BaO9Si4 (P-6c2, no. 188), electron transport by r²SCAN + SOC -> Seebeck coefficient at 300 K (doping 1e+18 per cm³) -434 μV/K, Seebeck coefficient at 300 K (doping 1e+19 per cm³) -242 μV/K, Seebeck coefficient at 300 K (doping 1e+20 per cm³) -87 μV/K, Seebeck coefficient at 300 K (doping 1e+21 per cm³) -31 μV/K
Mg2O3Zn (P-3m1, no. 164) by r2SCAN -> mean phonon frequency (Mg) 345 cm-1, mean phonon frequency (Zn) 179 cm-1, mean phonon frequency (O) 425 cm-1
HgMgS2 (Cm, no. 8) by r2SCAN -> rms displacement along one axis at 298 K (Mg) 0.135 Å, rms displacement along one axis at 298 K (Hg) 0.181 Å, rms displacement along one axis at 298 K (S) 0.134 Å
AlTaO4 (I41md) by HSE06 -> electronic permittivity 4.08, refractive index 2.02, birefringence 0.032, reflectance below the gap 0.114, electronic polarisability 7.48 Å³ per formula unit
GaAl2As3 (Cc), at 300 K by r2SCAN -> lattice thermal conductivity within one 100 nm grain (a) 12 W/(m K), lattice thermal conductivity within one 100 nm grain (b) 11 W/(m K), lattice thermal conductivity within one 100 nm grain (c) 12 W/(m K)
Sr4BiNTe (I4mm) by r²SCAN+rVV10 and r²SCAN -> largest longitudinal e 0.99 C/m², largest longitudinal d 22.9 pC/N, largest shear d 24.3 pC/N, size of hydrostatic d 1.5 pC/N, largest longitudinal g 139 mV m/N, largest thickness coupling k2 9.5 %
AgLa5S8 (I-4, no. 82), holes in the valence band by HSE06 + SOC -> Seebeck coefficient at 300 K (doping 1e+18 per cm³) 618 μV/K, Seebeck coefficient at 300 K (doping 1e+19 per cm³) 419 μV/K, Seebeck coefficient at 300 K (doping 1e+20 per cm³) 224 μV/K, Seebeck coefficient at 300 K (doping 1e+21 per cm³) 54 μV/K
BaMgMo2O8 (P-3m1, no. 164) by HSE06 -> electronic permittivity 2.87, refractive index 1.70, birefringence 0.076, reflectance below the gap 0.067, electronic polarisability 18.5 Å³ per formula unit
LaO6RuSrZn (Pc, no. 7) by r²SCAN and HSE06 -> elastic constant (C46) -2.5 GPa
Ba2Ca2SSb2 (I4/mmm, no. 139), holes in the valence band by HSE06 + SOC -> Seebeck coefficient at 600 K (doping 1e+18 per cm³) 530 μV/K, Seebeck coefficient at 600 K (doping 1e+19 per cm³) 336 μV/K, Seebeck coefficient at 600 K (doping 1e+20 per cm³) 163 μV/K, Seebeck coefficient at 600 K (doping 1e+21 per cm³) 40 μV/K
CH5B9Br5Cs (P4/nmm) by r²SCAN+rVV10 -> rms displacement along one axis at 298 K (Cs) 0.213 Å, rms displacement along one axis at 298 K (B) 0.154 Å, rms displacement along one axis at 298 K (C) 0.170 Å, rms displacement along one axis at 298 K (H) 0.223 Å, rms displacement along one axis at 298 K (Br) 0.187 Å
BaZn3 (Pmmn, no. 59) by r2SCAN -> highest phonon energy 26 meV